## ordered HfSe0.5S1.5 [P-3m1, #164]
r²SCAN and r²SCAN+rVV10 results
wavenumber of the highest-lying longitudinal polar phonon: 319 cm⁻¹

## lanthanum magnesium hexaluminate (LaMgAl11O19) [P6_3mc, #186]
r2SCAN results
wavenumber of the highest-lying longitudinal polar phonon: 887 cm⁻¹

## BaCaZnSb2 [Cmc2_1, #36]
r²SCAN and r²SCAN+rVV10 results
wavenumber of the highest-lying longitudinal polar phonon: 233 cm⁻¹

## V6O7F5 [P1]
r²SCAN+U and HSE06 results
wavenumber of the highest-lying longitudinal polar phonon: 785 cm⁻¹

## CoTi3Sn2(PO4)6 [P1, #1]
r²SCAN+U and HSE06 results
wavenumber of the highest-lying longitudinal polar phonon: 1259 cm⁻¹

## MgMnGe2O6 [C2/c, #15]
r²SCAN+U and HSE06 results
wavenumber of the highest-lying longitudinal polar phonon: 894 cm⁻¹

## Cd4TeSeS2 [I-42m, #121]
r²SCAN and r²SCAN+rVV10 results
wavenumber of the highest-lying longitudinal polar phonon: 278 cm⁻¹

## SmBi2O4Br [P4/mmm, #123]
r2SCAN results
wavenumber of the highest-lying longitudinal polar phonon: 524 cm⁻¹

## hexagonal lithium aluminum layered double hydroxide chloride
r²SCAN and r²SCAN+rVV10 results
wavenumber of the highest-lying longitudinal polar phonon: 3713 cm⁻¹

## NaLaSe2 [R-3m]
r²SCAN and r²SCAN+rVV10 results
wavenumber of the highest-lying longitudinal polar phonon: 218 cm⁻¹

## RbBSe3 [P21/c]
r²SCAN and r²SCAN+rVV10 results
wavenumber of the highest-lying longitudinal polar phonon: 664 cm⁻¹

## Na5VO5 [Pbcm, #57]
r2SCAN results
wavenumber of the highest-lying longitudinal polar phonon: 898 cm⁻¹

## SrLaCuTe2S [Cmcm]
r²SCAN and r²SCAN+rVV10 results
wavenumber of the highest-lying longitudinal polar phonon: 277 cm⁻¹

## manganese thiochromite (MnCr2S4) [C2/m, #12]
r²SCAN and PBEsol+U results
wavenumber of the highest-lying longitudinal polar phonon: 379 cm⁻¹

## KBaAsO4 [Pnma]
r2SCAN results
remark: has imaginary modes
wavenumber of the highest-lying longitudinal polar phonon: 871 cm⁻¹

## In2Te2S [Imm2, #44]
r²SCAN and r²SCAN+rVV10 results
wavenumber of the highest-lying longitudinal polar phonon: 359 cm⁻¹

## aluminium phosphate (AlPO4) [C2, #5]
r2SCAN results
wavenumber of the highest-lying longitudinal polar phonon: 1266 cm⁻¹

## Cs2GeSe4 [C2/m, #12]
r²SCAN and r²SCAN+rVV10 results
wavenumber of the highest-lying longitudinal polar phonon: 343 cm⁻¹

## LaRhSbO6 [P312, #149]
PBEsol+U results
wavenumber of the highest-lying longitudinal polar phonon: 668 cm⁻¹

## Cs3Fe2S4 [Pnma, #62]
r²SCAN+rVV10 and HSE06 results
wavenumber of the highest-lying longitudinal polar phonon: 366 cm⁻¹

## LaCuMgSe3 [P2_1/m, #11]
r2SCAN results
wavenumber of the highest-lying longitudinal polar phonon: 271 cm⁻¹

## MgInAlS4 [I-4, #82]
r2SCAN results
wavenumber of the highest-lying longitudinal polar phonon: 486 cm⁻¹

## Ba2IrO5 [Pnma, #62]
r²SCAN and HSE06 results
wavenumber of the highest-lying longitudinal polar phonon: 742 cm⁻¹

## Zn4B6O12Se [I-43m, #217]
r2SCAN results
wavenumber of the highest-lying longitudinal polar phonon: 1138 cm⁻¹

## ordered W0.5Mo0.5Se2 [P-3m1, #164]
r²SCAN and r²SCAN+rVV10 results
wavenumber of the highest-lying longitudinal polar phonon: 355 cm⁻¹

## SrAlNbO5 [C2/c, #15]
r2SCAN results
wavenumber of the highest-lying longitudinal polar phonon: 865 cm⁻¹

## La3Mo2O10 [P1, #1]
r²SCAN+U and HSE06 results
wavenumber of the highest-lying longitudinal polar phonon: 856 cm⁻¹

## BiSc2IrO8 [Cmmm]
r²SCAN and HSE06 results
wavenumber of the highest-lying longitudinal polar phonon: 768 cm⁻¹

## BaPd(SeO3)2 [C2/c]
r2SCAN results
wavenumber of the highest-lying longitudinal polar phonon: 844 cm⁻¹

## MgNi2O3 [Immm, #71]
r²SCAN+U and HSE06 results
wavenumber of the highest-lying longitudinal polar phonon: 640 cm⁻¹

## Ni(NO3)2·2H2O [P21/c]
r²SCAN+U+rVV10 and HSE06 results
wavenumber of the highest-lying longitudinal polar phonon: 3681 cm⁻¹

## Sm2ReO5 [P4/n]
r2SCAN results
wavenumber of the highest-lying longitudinal polar phonon: 776 cm⁻¹